r2SCAN gives H interstitial in amorphous In-Ga-Zn-O (In:Ga:Zn = 2:2:1) (simulation cell of 168 atoms, sample ID 6) (remark: a learned potential made the glass; not checked against measurements; the RPA puts such levels lower in energy) a +1/-1 charge-state transition level measured downward from the CBM (each charge at its preferred site, non-hydride configurations excluded at -1) of -0.96 eV and a +1/-1 transition level depth below the conduction band edge, from the global-minimum site of each charge state of -0.70 eV.
r2SCAN predicts that interstitial H in amorphous InGaZnO4 of low density (5.53 g/cm³) (mean over samples) (remark: a learned potential made the glass; not checked against measurements; the RPA puts such levels lower in energy) has a +1/-1 charge-state transition level measured downward from the CBM (each charge at its preferred site, non-hydride configurations excluded at -1) of -0.89 eV.